Calculated properties

- Sn3ZnRh4La2 [P-4m2, #115]: DFT (r2SCAN) width of the hyperbolic region 0.00 eV, absorptive part ε2 of the interband dielectric function averaged from 800 to 2500 nm 35
- Ni5Cu2SiB2 [P4/mbm]: DFT (r2SCAN) ħω_p (intraband, unscreened) 3.59 eV, lowest principal unscreened plasma frequency 2.82 eV, lowest plasmon excitation energy 16.31 eV, LSPR quality factor −ε′/ε″ (λ = 633 nm) 0.62, αs (opaque sample) 38 %, daylight transmittance of a 10 nm film 32 %
- Bi3Sr2 [Immm, #71]: r²SCAN+rVV10 ħω_p (intraband, unscreened) 4.44 eV, lowest principal unscreened plasma frequency 1.22 eV, lowest plasmon excitation energy 10.83 eV, αs (opaque sample) 50 %, daylight transmittance of a 10 nm film 30 %, width of the hyperbolic region 0.67 eV
- NaSCN·2H2O [C2/c, #15]: r²SCAN+rVV10 compression modulus 20 GPa